Simulation summary

We ran PET-OMAD-S (machine-learned potential) on cubic LiInCu4 (space group No. 216) (remark: without LO-TO splitting) and found that its highest Γ-point phonon frequency is 318 cm⁻¹. When cubic V3Hg (space group No. 223) is calculated with r2SCAN (remark: doubtful; without LO-TO splitting), the highest Γ-point phonon frequency is 260 cm⁻¹. When cubic Au3In (space group No. 221) is calculated with r2SCAN (remark: without LO-TO splitting), the highest Γ-point phonon frequency is 131 cm⁻¹. When hexagonal Si3N (space group No. 182) is calculated with PBEsol (remark: without LO-TO splitting), the highest Γ-point phonon frequency is 379 cm⁻¹. When tetragonal BaLa2Ag3 (space group No. 123) is calculated with PBEsol (remark: without LO-TO splitting), the highest Γ-point phonon frequency is 104 cm⁻¹. We ran PBEsol on tetragonal LaHfTaO6 (space group No. 102) (remark: without LO-TO splitting) and found that its highest Γ-point phonon frequency is 804 cm⁻¹. When TaW2CN2 (space group Amm2) is calculated with PBEsol (remark: without LO-TO splitting), the highest Γ-point phonon frequency is 668 cm⁻¹. When In3Ga2P4As (space group Imm2) (-0.5% biaxial strain in the (001) plane) is calculated with HSE06 (remark: without LO-TO splitting), the highest Γ-point phonon frequency is 359 cm⁻¹. We ran PET-OMAD-S (machine-learned potential) on rhombohedral Hf2WAl3 (space group No. 166) (under uniaxial strain of +1.5% in the [0001] direction) (remark: without LO-TO splitting) and found that its highest Γ-point phonon frequency is 488 cm⁻¹. When CrB-type VB (space group No. 63) (under uniaxial strain of -1.6% in the [010] direction) is calculated with PET-OMAD-S (machine-learned potential) (remark: without LO-TO splitting), the highest Γ-point phonon frequency is 780 cm⁻¹. We ran MACE-MPA-0 (machine-learned potential) on Cd5MgS4Te2 (space group P3m1) (remark: without LO-TO splitting) and found that its highest Γ-point phonon frequency is 310 cm⁻¹. When tetragonal Cs2InCl5 (space group No. 107) is calculated with PET-OMAD-S (machine-learned potential) (remark: without LO-TO splitting), the highest Γ-point phonon frequency is 313 cm⁻¹.